Simulation summary

Calculations on substitutional Sb on the Sn site in rhombohedral F6 Mg1 Sn1 in R-3, No. 148 (1 in every 4 substituted) with HLE16 yield a total spin moment per cell of 0.996 Bohr magnetons.
With r²SCAN+rVV10, we obtain for a neutral Na vacancy (site 1 of 2) in Na2PbMnBr6 in R3 (30-atom cell) a total spin moment per cell of 14 Bohr magnetons and a largest on-site spin moment of 4.572 Bohr magnetons.
With rVV10, we obtain for a neutral Pt vacancy defect (site 1 of 2) in trigonal Pt2 S8 Sn1 Ti1 in P3m1, No. 156 (supercell size: 36 atoms) (remark: doubtful: the moment doesn't fit the electron count, so bands are partly filled on this k-mesh) a total spin moment per cell of 2.75 Bohr magnetons and a largest on-site spin moment of 0.401 Bohr magnetons.
Calculations on substitutional Si on the Ni site in orthorhombic Ba1 Ni1 O2 in Cmcm, No. 63 (1 in every 8 substituted) with r²SCAN+rVV10 yield a total spin moment per cell of 2 Bohr magnetons and a largest on-site spin moment of 0.985 Bohr magnetons.
Calculations on substitutional S on the F site in tetragonal Cr1 F4 Sr1 in I4/mcm, No. 140 (1 in every 16 substituted) with LDA+U yield a total spin moment per cell of 15 Bohr magnetons and a largest on-site spin moment of 3.804 Bohr magnetons.
With r2SCAN, we obtain for Ge substituting for P in H2MnP2O7 in C2/c (1 in 8) a total spin moment per cell of 19 Bohr magnetons and a largest on-site spin moment of 4.319 Bohr magnetons.
Calculations on substitutional P on the Se site (site 1 of 2) in epsilon-InSe (1 in every 16 substituted) with r²SCAN+D3(BJ) (remark: doubtful: the moment doesn't fit the electron count, so bands are partly filled on this k-mesh) yield a total spin moment per cell of 0.538 Bohr magnetons and a largest on-site spin moment of 0.078 Bohr magnetons.
Calculations on substitutional Hg on the Al site (site 2 of 4) in kyanite (Al2SiO5) (1 in every 8 substituted) with r2SCAN yield a total spin moment per cell of 1 Bohr magnetons and a largest on-site spin moment of 0.293 Bohr magnetons.
Calculations on monoclinic B1 Ge5 N8 in Cc, No. 9 (pair in the middle configuration) with r2SCAN yield a total spin moment per cell of 2 Bohr magnetons and a largest on-site spin moment of 0.251 Bohr magnetons.
Calculations on substitutional vanadium on the Cu site in stannite Cu2CdSnSe4 (1 in every 8 substituted) with GAM (remark: doubtful: the moment doesn't fit the electron count, so bands are partly filled on this k-mesh) yield a total spin moment per cell of 3.484 Bohr magnetons and a largest on-site spin moment of 2.675 Bohr magnetons.
With PBEsol, we obtain for substitutional Ir on the Zr site in reidite (ZrSiO4) in I4_1/a, No. 88 (1 in every 8 substituted) a total spin moment per cell of 1 Bohr magnetons and a largest on-site spin moment of 0.511 Bohr magnetons.
Calculations on substitutional Bi on the S site in cubic Be1 Cd3 S4 in P-43m, No. 215 (1 in every 16 substituted) with r²SCAN+D3(BJ)-ATM yield a total spin moment per cell of 1 Bohr magnetons and a largest on-site spin moment of 0.198 Bohr magnetons.
With r2SCAN, we obtain for substitutional Hg on the Ga site in delafossite CuGaO2 in R-3m, No. 166 (25% Hg doping) (remark: doubtful: the moment doesn't fit the electron count, so bands are partly filled on this k-mesh) a total spin moment per cell of 0.776 Bohr magnetons and a largest on-site spin moment of 0.123 Bohr magnetons.
With r²SCANh, we obtain for a neutral Ti-on-Zr antisite defect in trigonal S8 Ti1 V1 Zr2 in P-3m1, No. 164 (supercell size: 36 atoms) a total spin moment per cell of 3 Bohr magnetons.
With WC, we obtain for Lu substituting for Ba in BaCu3O4 in Cmmm (1 in 4) (remark: doubtful) a total spin moment per cell of 0.243 Bohr magnetons and a largest on-site spin moment of 0.058 Bohr magnetons.
Calculations on substitutional Mn on the Si site in orthorhombic MgSiN2 (1 in every 8 substituted) with HLE16 yield a total spin moment per cell of 3 Bohr magnetons and a largest on-site spin moment of 3.350 Bohr magnetons.
With r2SCAN, we obtain for Ga substituting for Ge in Li2CdGeO4 in Pmn21 (1 in 4) a total spin moment per cell of 1 Bohr magnetons and a largest on-site spin moment of 0.428 Bohr magnetons.
Calculations on substitutional Sb on the Te site (next to 1 Ga and 2 In) in a sheet of Ga4 In2 S3 Te3 (16.7% Sb doping) with HSE06 (remark: doubtful) yield a total spin moment per cell of 0.000 Bohr magnetons and a largest on-site spin moment of 0.000 Bohr magnetons.
With MN15, we obtain for a neutral Sr vacancy defect in tetragonal Cu1 F4 Sr1 in I4/mcm, No. 140 (supercell size: 24 atoms) a total spin moment per cell of 2 Bohr magnetons.
With r²SCAN+D3(BJ)-ATM, we obtain for substitutional N on the O site (site 2 of 5) in orthorhombic O2 Si1 in Cmc2_1, No. 36 (1 in every 16 substituted) a total spin moment per cell of 1 Bohr magnetons and a largest on-site spin moment of 0.609 Bohr magnetons.
Calculations on B substituting for Zn (site 2 of 3) in 6H-ZnS in P63mc (1 in 18) with N12 (remark: doubtful) yield a total spin moment per cell of 0.202 Bohr magnetons and a largest on-site spin moment of 0.019 Bohr magnetons.
With HSE06, we obtain for a neutral Rb vacancy defect in tetragonal ordered RbMg0.5Cd0.5F3 in P4/mmm, No. 123 (supercell size: 40 atoms) (remark: doubtful) a total spin moment per cell of 1 Bohr magnetons.
With HSE06, we obtain for Hg substituting for Ga (site 2 of 2) in In3Ga2As4Sb in R3m (1 in 8) (remark: doubtful) a total spin moment per cell of 0.000 Bohr magnetons and a largest on-site spin moment of 0.000 Bohr magnetons.
Calculations on Bi substituting for Si in AlSiCN in P3m1 (1 in 18) with r2SCAN yield a total spin moment per cell of 1 Bohr magnetons and a largest on-site spin moment of 0.208 Bohr magnetons.